DFT results

r²SCAN run on In2O3 in the amorphous state, In atom (bonded to 6 O; 3.68 Å from the defect) at interstitial H (charge +1; as a hydroxyl; nearest metals In at 2.4 Å, In at 2.7 Å, In at 2.7 Å, In at 2.8 Å and In at 2.8 Å) (remark: such values missed their lab check, which had only other elements; a learned potential made the glass) finished: nuclear quadrupole interaction constant C_Q(¹¹⁵In) = 153 MHz, electric-field-gradient (EFG) asymmetry η = 0.70